When an unsupported (011) nanosheet comprising 6 cationic layers of orthorhombic Pca21-ZrO2 (polar axis c, with 3 H2O taken up on each face and 1 × (H⁺ taken off on the positive face and H⁺ added on the negative face) per 38 Å² cell) is calculated with LDA on r2SCAN+rVV10 geometries (remark: not checked against measurements; the bare film is only metastable), the energy change from the bare film (per cell, taking up H2O, negative if favorable) is -11.377 eV.